At the r²SCAN level, Ti$_{7}$Ni$_{6}$ in R$\bar{3}$m shows an elastic shear modulus of 79.1 GPa, a Young's modulus of 204 GPa, a ν of 0.29, a ρ$_{calc}$ of 6.50 g cm⁻³, a bulk modulus −V(∂P/∂V) of 164 GPa and a universal anisotropy index (5G_V/G$_{R}$ + K$_{V}$/K$_{R}$ − 6) of 0.32.